crystal  system  functional  remark  Bader effective charge of oxygen in the ground state [e]  QTAIM charge of O in the presence of the core hole, including the hole's charge [e]  CLS_max − CLS_min for O 1s over like atoms (initial state) [eV]
amorphous SiO2 with a surface fluorine density of 4.1 nm⁻²  surface O atom (bonded to 2 Si; 2.7 Å below the surface's top heavy atom; one of 14 alike)  r²SCAN on r²SCAN+rVV10 geometries  one small patch, and a learned potential made the glass; the surface is metastable, as it has a lower form  -1.63  -0.91  0.40